{"compound": "BaPtGa", "space_group": "P-6m2", "method": "PET-MAD-S 1.6 (machine-learned potential)", "formation energy [eV per atom]": -0.91}
{"compound": "BaScMg2In2", "space_group": "P-3m1", "method": "vdW-DF-cx", "formation energy [eV per atom]": -0.33}
{"compound": "CsCl-type CdO", "lab value": "CdO (cubic, Fm-3m): formation enthalpy = -258.4 kJ/mol, or -1.339 eV/atom (298 K)", "method": "DFT-HSE06", "remark": "doubtful: it includes the strain energy of another functional's geometry", "formation energy [eV per atom]": -0.60}
{"compound": "MgTaNi2", "space_group": "P4/mmm", "method": "TPSS", "formation energy [eV per atom]": -0.16}
{"compound": "MgSiO3", "space_group": "P21/m", "lab value": "MgSiO3 (α1): formation enthalpy = -1548.9 kJ/mol (298 K)", "method": "SevenNet-0+D3(BJ) (machine-learned potential)", "formation energy [eV per atom]": -2.86}
{"compound": "BiAlPAs", "space_group": "R3m", "method": "AM05", "remark": "doubtful: it includes the strain energy of another functional's geometry", "formation energy [eV per atom]": -0.01}
{"compound": "Fr2Cs3HBr4", "space_group": "Cm", "method": "DFT-r2SCAN", "formation energy [eV per atom]": -1.70}
{"compound": "Ba2CdAl2O6", "space_group": "C2/m", "method": "DFT-HSE06", "formation energy [eV per atom]": -2.40}
{"compound": "Li3Au3H4F2", "space_group": "Cm", "method": "DFT-PBEsol", "formation energy [eV per atom]": -0.83}
{"compound": "Sc3Ru2Ga", "space_group": "P4/mmm", "method": "DFT-PBEsol", "formation energy [eV per atom]": -0.63}
{"compound": "Y2Co2RhGe", "space_group": "C2/m", "method": "vdW-DF-cx", "remark": "doubtful: it includes the strain energy of another functional's geometry", "formation energy [eV per atom]": -0.57}
{"compound": "CoCuAl2", "space_group": "P4/mmm", "method": "DFT-r2SCAN", "formation energy [eV per atom]": -0.36}
{"compound": "RbGaH4", "space_group": "F-43m", "method": "DFT-r2SCAN", "formation energy [eV per atom]": -0.24}
{"compound": "In2SeBr3Cl", "space_group": "Fmm2", "method": "SCAN+rVV10", "formation energy [eV per atom]": -0.63}
{"compound": "TiSiS4", "space_group": "I41/amd", "method": "PET-OMat-S (machine-learned potential)", "formation energy [eV per atom]": -0.76}
{"compound": "ordered KNa0.5Rb0.5AgBi", "space_group": "Pm", "method": "PET-OMat-S (machine-learned potential)", "formation energy [eV per atom]": -0.30}